First-principles data

Q: What does DD-PBE0 on HSE06 geometries give for C_Si–Ti_Si in β-Si3N4 (charge -1, spin 1/2, about Cs symmetry, nucleus: Ti with 5 N at 1.93 to 2.42 Å, part of the defect and with the most spin) (remark: transition-metal guests' couplings missed their lab check; the orbital term is left out, and may be large)?
A: The axial ⁴⁷Ti hyperfine coupling b (A∥ = a + 2b) is -14.4 MHz.

Q: What does hybrid DFT (HSE06) give for the Ru_Al defect in wurtzite AlN (space group P63mc) (charge state +2, total spin 1/2, point group approx. Cs)?
A: The net spin on all the Al atoms is 0.06 electrons, the net spin on all the N atoms is 0.26 electrons and the net spin on all the Ru atoms is 0.69 electrons.

Q: What does hybrid DFT (HSE06) give for Al_Zr–v_O in monoclinic ZrO2 (charge +2, spin 1/2, on the O site with 3 Zr at a mean 2.09 Å, about C1 symmetry, nucleus: Al with 5 O at 1.85 to 1.91 Å, part of the defect, 1.86 Å from the atom with the most spin)?
A: The quadrupole coupling eQVzz/h of ²⁷Al is 5.27 MHz, the field-gradient asymmetry η is 0.44, the net spin on the atom (in its Voronoi cell) is -0.009 electrons, the net s spin on the atom (in its PAW sphere) is -0.003 electrons, the net p spin on the atom (in its PAW sphere) is -0.006 electrons and the net d spin on the atom (in its PAW sphere) is -0.001 electrons.

Q: What does hybrid DFT (HSE06) give for the Ti_i defect in ceria (CeO2)?
A: The distance from the Ti atom to its nearest neighbour, O (charge +4) is 1.85 Å, the distance from the Ti atom to its nearest neighbour, O (charge +2) is 2.23 Å, the distance from the Ti atom to its nearest neighbour, O (charge +1) is 2.17 Å and the distance from the Ti atom to its nearest neighbour, O (charge 0) is 2.17 Å.